monoclinic Ca$_{2}$GaGeP (space group P2$_{1}$/m) by r²SCAN+SOC → r²SCAN energy gap with spin-orbit interaction 0.08 eV
cubic Ba$_{2}$HoTaO$_{6}$ (barium holmium tantalate) (space group Fm$\bar{3}$m) by r2SCAN → mean atomic volume 15.0 Å3/atom
orthorhombic LiCa$_{2}$Si$_{3}$ (space group Pnnm) by r2SCAN → elastic stiffness constant C$_{11}$ 122 GPa, elastic stiffness constant C$_{12}$ 27.1 GPa, elastic stiffness constant C$_{13}$ 26.1 GPa, elastic stiffness constant C$_{22}$ 104 GPa, elastic stiffness constant C$_{23}$ 19.6 GPa, elastic stiffness constant C$_{33}$ 101 GPa
CuPt-ordered Ga$_{0.5}$Al$_{0.5}$As (space group R3m) by r2SCAN → electron density-of-states effective mass 0.097 m₀, conduction band effective density of states N$_{c}$ at room temperature 7.6e+17 cm⁻³, energy separation between the two lowest conduction bands 1.07 eV, m$_{h}$* 0.44 m₀, hole DOS mass m$_{dh}$ 1.3 m₀, VB effective density of states at room temperature 3.9e+19 cm⁻³
cubic Sr$_{6}$Bi$_{2}$ON (space group Fm$\bar{3}$m) by r²SCAN+rVV10 → E$_{form}$ -1.43 eV atom⁻¹
tetragonal Ti$_{3}$VFe$_{2}$ (space group P4/mmm) by r2SCAN → elastic stiffness constant C$_{11}$ 305 GPa, elastic stiffness constant C$_{12}$ 72.2 GPa, elastic stiffness constant C$_{13}$ 101 GPa, elastic stiffness constant C$_{33}$ 300 GPa, elastic stiffness constant C$_{44}$ 81.2 GPa, elastic stiffness constant C$_{66}$ 71.2 GPa
tetragonal ordered RbAlSn$_{0.5}$Si$_{0.5}$ (space group P4mm) by r2SCAN → E$_{form}$ -0.14 eV atom⁻¹
triclinic C$_{14}$H$_{28}$N$_{2}$O$_{4}$ (space group P$\bar{1}$) by r²SCAN+rVV10 → elastic stiffness constant C$_{45}$ 0.7 GPa, elastic stiffness constant C$_{46}$ -1.5 GPa, elastic stiffness constant C$_{56}$ 3.1 GPa